Calculated properties

- amorphous InGaZnO4 of low density (5.53 g/cm³), O atom (bonded to 1 Ga and 2 Zn; 2.82 Å from the defect) at an O vacancy holding two H (charge 0; as two H on metals; the missing O was bonded to 1 Ga and 2 Zn; nearest metals Zn at 1.7 Å, Ga at 2.2 Å, Zn at 2.6 Å, Zn at 3.3 Å and Ga at 3.7 Å): HSE06 on r2SCAN geometries (remark: such values missed their lab check; a learned potential made the glass; includes a lasting rearrangement of the glass) quadrupole coupling C_Q of ¹⁷O 3.89 MHz
- amorphous oxide with a metal composition of In:Ga:Zn = 10:1:1, O atom (bonded to 4 In; 3.39 Å from the defect) (the lower in coupling of 2 such) at an O vacancy (charge 0; the missing O was bonded to 3 In; nearest metals In at 1.7 Å, In at 2.1 Å, In at 2.1 Å, In at 3.1 Å and In at 3.6 Å): LAK on r2SCAN geometries (remark: such values missed their lab check; a learned potential made the glass) quadrupole coupling C_Q of ¹⁷O -2.43 MHz